[r2SCAN on HSE06 geometries] MgO (space group Fm-3m), Li on Mg's site next to Li on Mg's site, charge 0, spin 1, about D2h symmetry, nucleus: Mg with 6 O at 2.07 to 2.12 Å, 2.12 Å from the atom with the most spin, mean of 4 alike (remark: HSE06, which gave the structure, may spread the hole too far; the isotropic part lacks core polarization): ²⁵Mg Fermi contact term a_iso = 1.20 MHz, anisotropic ²⁵Mg hyperfine coupling constant b (A∥ = a + 2b) = -0.06 MHz
[PBEsol ΔSCF on r2SCAN+rVV10 geometries] OH-terminated anatase TiO2(001) (4.7 terminal OH nm⁻²), C atom (in C4H10AlO; bonded to H, O and 2 C) of the adsorbed product of the step O-H* + AlMe2(OiPr) → O-AlMe(OiPr)* + CH4, coverage 0.78 × 10¹⁴ cm⁻² (remark: its lab check passed, but had no case like this; the real surface's full reconstruction is left out; the product may have lower forms): C 1s core ionization energy (relative to the vacuum level of the surface with no adsorbate, calibrated using one experimental peak) = 291.67 eV
[rev-vdW-DF2] surface reaction CH3CH_ads → CH3C_ads + H_ads on Ti5Si3(0001), Si/Ti termination (remark: not checked against measurements; the program warned about an electronic state): reaction energy for separately adsorbed reactants and products = -1.05 eV
[RPBE on rescaled r2SCAN geometries] Ni3Si (space group Pm-3m, #221), Cl at a vacancy trap on the Si sublattice, Cl coordinated by 12 Ni (remark: not checked against measurements; the small cell strains the interstitial, raising its energy): binding energy of interstitial chlorine to the vacancy excluding ZPE (positive for attraction) = 4.96 eV, vacancy trap binding energy for the chlorine interstitial (attraction positive, r2SCAN ZPVE included) = 4.99 eV
[rev-vdW-DF2//r2SCAN+rVV10] adsorbed CHF3 on a bare monoclinic HfO2 (001) surface, coverage 0.95 × 10¹⁴ cm⁻², molecular state (remark: not checked against measurements; the surface is metastable, as it has a lower form; a bond of the surface opens): adsorbate binding energy E_b (more negative = stronger binding) = -0.42 eV
[HSE06 (partly with r2SCAN force constants) + T-matrix and Boltzmann transport] β-Ga2O3 (space group C2/m, #12), Sr substituting for Ga (SrGa), direction-averaged, octahedral Ga position, defect charge -1, carrier scattering of phonons omitted (remark: the same calculation in r2SCAN missed its lab check on dopants that give free carriers; the defect's scattering is probably a little low): κ_ph (T = 300 K, n_def = 1 × 10¹⁷ cm⁻³) = 16.2 W/(m K), k_L (300 K, defect conc. 1e18 cm⁻³) = 16.2 W/(m K), 300 K lattice thermal conductivity at a defect density of 1E19 cm-3 = 15.6 W/(m K), phononic thermal conductivity at 300 K with 1 × 10²⁰ defects per cubic centimeter = 12.7 W/(m K), lattice part of the thermal conductivity at 300 K with 1 × 10²¹ defects per cm³ = 7.14 W/(m K)
[r2SCAN+rVV10//rev-vdW-DF2] the reaction H2O* + Br* → HBr* + OH* on Mo(321) precovered with 6.3 Br per nm², 1.11 nm² cell (remark: not checked against measurements): reaction energy for separately adsorbed reactants and products = 0.76 eV
[r²SCAN] Cd-doped BAs (F-43m, 3.12% of B sites substituted, 1.1×10²¹ cm⁻³), neutral dopants on a regular lattice, r2SCAN cell of the dopant-free crystal, SOC off (remark: not checked against measurements; the mass is rough, as the band is strongly mixed): band velocity at the Fermi surface normalized to the undoped band's (corrected for the dopant array's band folding) = 0.89
[r2SCAN+rVV10] Si(100)-(2×1), with one NH2 and one H on each dimer, and every NH2 on the same side of the row, band of the bend of SiH bonded to three Si (2 modes per cell) at the reacting site after the step N-H* + Hf(NEtMe)4 → N-Hf(NEtMe)3* + HNEtMe, 1.2 nm² cell (remark: not checked against measurements; the product may have lower forms): per-cell infrared absorption intensity for light polarized normal to the surface = 0.7 km/mol
[RPBE at r2SCAN's lattice] 4H-SiC, S-B pair (SC–BC), 4H polytype, charge 0, C1 but nearly Cs symmetry, atom: the defect's B, with 4 Si as neighbours: Einstein frequency along the stiffest axis (all other atoms fixed) = 853 cm^-1
[r2SCAN+rVV10] polar o-phase (Pca21) ZrO2 (101) film with 8 layers of metal ions and vacuum on both sides, polar axis: c, adsorbed NH3: 1 per face, cell area: 37 Å² (remark: not checked against measurements; the bare film is only metastable; it may have no barrier to the lower form; sensitive to the arrangement of H; only metastable): IE shift vs. bare film (from bulk E_v, avg. of both faces) = -0.05 eV
[r2SCAN+rVV10//rev-vdW-DF2] Al(C2H5)Cp adsorbed on Al/Ru-terminated RuAl(110) (remark: the same calculation in rev-vdW-DF2 missed its lab check; an adsorbate's ring lies on the surface, and has nearly left its metal; some starts fell apart, so it may be short-lived; the slab's lower magnetic state isn't used): formation energy referenced to solid Al and gas-phase CH4 and H2 = 5.03 eV
[LAK on r2SCAN geometries] a-InGaZnO (In:Ga:Zn = 3:2:1), O atom (bonded to 4 In; to 3 In without the defect; 3.97 Å from the defect) at interstitial H (charge -1; as H on metal; nearest metals Ga at 1.5 Å, In at 2.3 Å, Ga at 3.4 Å, Ga at 3.7 Å and Zn at 3.8 Å) (remark: such values missed their lab check; a learned potential made the glass; usually not the lowest form at this charge; includes a lasting rearrangement of the glass; the sign means little, as η is near 1): ¹⁷O quadrupolar coupling constant C_Q = -2.34 MHz
[rev-vdW-DF2] a 5-layer stack of WS2 in AbA BcB CbC AcA CaC stacking, sites lettered from the bottom, anions in capitals (remark: not checked against measurements; this method probably binds layers somewhat too strongly): interlayer binding energy per interface = 22.71 meV Å⁻²
[optB88-vdW//rev-vdW-DF2] SiH2Cl2 adsorbed on Si-terminated C54-TiSi2(111) precovered with 4.4 CH3CH(CH3)O per nm², 1.36 nm² cell (remark: the same calculation in rev-vdW-DF2 missed its lab check on clean surfaces; the surface itself rearranges; the layer rearranges into a lower form than its reference; an adsorbed state may be short-lived; the search may have missed a lower arrangement of the layer; it binds differently on the clean surface): change in E_ads with respect to the pristine surface (positive = less strongly bound) = 0.05 eV
[rev-vdW-DF2] SiHCl3* → SiHCl2* + Cl* on F-precovered, Si-terminated tetragonal MoSi2(112) (14.5 F/nm²), 1.24 nm² surface supercell (remark: this method missed its lab check on clean surfaces' barriers; the surface itself rearranges; the layer rearranges into a higher form than its reference, and a lower one may exist; an adsorbed state may be short-lived; the layer has a lower arrangement that the search missed; may include a further rebuilding of the surface): E_a,rev (from separately adsorbed products) = 2.49 eV
[r²SCAN] a-InGaZnO (In:Ga:Zn = 1:2:1), O atom (bonded to 1 In and 2 Ga; 3.14 Å from the defect) at an O vacancy (charge 0; the missing O was bonded to 1 In, 1 Ga and 1 Zn; nearest metals Ga at 1.7 Å, In at 1.8 Å, Zn at 1.9 Å, Ga at 3.7 Å and In at 4.0 Å) (remark: not checked against measurements; a learned potential made the glass; with the core hole its sign may differ): initial-state chemical shift of the O 1s binding energy from its mean in the defect-free film = -0.21 eV, O 1s BE shift (initial state only, same atom, defective minus pristine) = 0.07 eV
[rev-vdW-DF2] reaction Ti(N(CH3)2)4(g) + SiH4(g) → TiSi(s) + 4 CH3NCH2(g) + 4 H2(g) (remark: this method missed its lab check, putting depositions too far uphill): ΔE_elec of reaction = 4.86 eV, free energy of reaction, ΔG_r, at 200 °C and a partial pressure of 1 bar for each gas = 0.31 eV, free energy of reaction, ΔG_r, at 300 °C and a partial pressure of 1 bar for each gas = -0.48 eV, free energy of reaction, ΔG_r, at 400 °C and a partial pressure of 1 bar for each gas = -1.29 eV
[RPBE on r2SCAN geometries] single interstitial In atom in a-W2C, geometry-optimized from the largest cavities, site average (remark: the same calculation in r2SCAN missed its lab check; a learned potential made the glass; an estimate, as the glass settled further at some sites; single hops understate the barrier to diffusion): solution energy at the saddle point of the lowest-barrier hop, relative to bulk In = 4.78 eV
[r2SCAN+rVV10] α-quartz SiO2(0001) with 9.7 geminal silanols per nm², surface O atom (bonded to Si, and to In of the adsorbate; accepting an H bond from O; level with the adsorbate-free surface's top heavy atom) beside the adsorbed product of the step O-H* + InMe3 → O-InMe2* + CH4, coverage 0.70 per nm² (remark: the product may have lower forms): d(O–Si) = 1.60 Å, O(surface)-In(adsorbate) bond distance = 2.12 Å, H···acceptor distance of the hydrogen bond accepted from O = 1.60 Å
[DD-RSH-CAM] orthorhombic Sb2Se3, B substituting for Se (BSe), substitutional on Wyckoff letter c (multiplicity 4), antimony coordination number 5, mean neighbour distance 3.00 Å (remark: an unsure finite-size correction): (5+/3+) charge transition level above the VBM = 0.33 eV, (5+/3+) charge transition level below the CBM = 1.05 eV
[transition-state theory with Eckart tunneling on PW6B95-D3(BJ)//ωB97X-D3(BJ)] gas-phase silylation SiH(N(CH3)2)3 + Si2H6 → CH3N(CH3)SiH(SiH3)N(CH3)CH3 + SiH3N(CH3)2 (remark: not checked against measurements): log10 k at 100 °C (high-pressure limit, k in cm³ molecule⁻¹ s⁻¹) = -38.2, log10 k at 200 °C (high-pressure limit, k in cm³ molecule⁻¹ s⁻¹) = -33.5, log10 k at 300 °C (high-pressure limit, k in cm³ molecule⁻¹ s⁻¹) = -30.5, log10 k at 400 °C (high-pressure limit, k in cm³ molecule⁻¹ s⁻¹) = -28.3
[r2SCAN+rVV10] phosphosilicate glass with one P to eight Si (modelled as Si32P4O74), reaction Si-O + H2S → Si-SH + H-O of one molecule with one Si-O bond, at one 1.63 Å bond picked for a low product, with the attacked Si bonded to 4 O, and the leaving O to 2 Si at an angle of 137° to the bond, in the product (remark: the glass is a bond-switching model): net atomic charge on the attacked Si (Bader) = 3.14 e, leaving O Bader charge = -1.47 e, Bader effective charge of the S atom originating from the molecule = -0.69 e, Bader charge on the transferred H atom = 0.66 e
[r2SCAN on HSE06 geometries] GaN, Sc-Ca pair (ScGa–CaGa), charge +1, spin 1, about Cs symmetry, nucleus: Ga with 4 N at 1.93 to 1.95 Å, 4.66 Å from the atom with the most spin, mean of 2 alike (remark: the sign means little, as η is near 1): C_Q(⁶⁹Ga) = 3.84 MHz